{"compound": "Ge5Si2C", "space_group": "No. 6", "system": "P substitutional on Ge (P_Ge) (site 3 of 5), 1 of 20 replaced", "method": "GFN1-xTB (tight binding)", "density of states within about 0.4 eV of the Fermi level [states/eV per atom]": 0.208}
{"compound": "Nb2PtPd9", "space_group": "No. 123", "system": "neutral Pd monovacancy (V_Pd) (site 3 of 4), calculated in a cell of 24 atoms", "method": "r2SCAN", "density of states within about 0.4 eV of the Fermi level [states/eV per atom]": 0.495}